DFT results

At the G0W0+BSE level, Ba2CdB2O6 (space group C2/m, no. 12) (+1% uniaxial strain parallel to [010]) shows a n_BSE(589 nm) of 1.875. At the DFT (PBEsol) level, NbTiCN (space group R3m, no. 160) shows an electronic DOS in a window of about ±0.2 eV centered on the Fermi energy of 0.338 states/eV per atom and an average Fermi velocity of 6.464 10⁵ m/s. According to DFT (r2SCAN), Y2ScAu3O6 (space group C2/m, no. 12) (remark: doubtful) has a hole conductivity effective mass (directional harmonic mean) of 0.516 m_0. At the rev-vdW-DF2 level, LaRh2PtB (space group P4/mmm) shows a volume per atom of 15.9 Å³/atom.